crystal  space group  case  functional  remark  average volume per atom [A^3/atom]
tungsten molybdenum titanium selenide WMo2TiSe8  P3m1, trigonal  +2.4% uniaxial strain along [11-20]  GFN1-xTB (tight binding)  doubtful: it relaxed to a cell whose proportions differ from the given one's by over 8%  19.8
tantalum niobium sulfide TaNbS5  Pm, monoclinic  -  r2SCAN  -  24.6
titanium telluride Ti2Te3  R-3, rhombohedral  -1.5% biaxial strain in the (10-10) plane  HSE06  -  24.1
Ga5In3N7As  P3m1, trigonal  -  rVV10  -  14.9
In3B4N4P3  R3m  -  rev-vdW-DF2  -  12.8
cesium rubidium copper hydride CsRbCu2H4  F-43m, cubic  -  HSE06  -  15.8
thulium copper germanide TmCuGe  P63mc, hexagonal  +2.4% uniaxial strain along [11-20]  SevenNet-0 (machine-learned potential)  -  18.4
intermetallic TiNb4  I4/m, tetragonal  at 1.5 GPa  r2SCAN  -  17.6
intermetallic MnFe3  R-3m, rhombohedral  -  MACE-MPA-0 (machine-learned potential)  -  11.4
Nb4Zn3  P6/mmm  -  PET-OMAD-S (machine-learned potential)  -  15.7
intermetallic Ni3Pt4Cu  P4/mmm, tetragonal  -  GAM  -  13.7
ferric selenide  R-3, rhombohedral  -  MACE-MPA-0 (machine-learned potential)  -  17.3
intermetallic Ru7Al  Fm-3m, cubic  -  PBEsol  -  13.4
InGa6P3As4  R3m, rhombohedral  +2% biaxial strain in the (0001) plane  r2SCAN  -  23.1
C4H7N3Se2  P21/c  -  rVV10  doubtful: the cells may differ in a second way, such as a distortion that only some of them made, so their differences needn't come from the stated change  11.7
intermetallic TaNi2Al5  I4/mmm, tetragonal  at 6 GPa  optB86b-vdW  -  13.4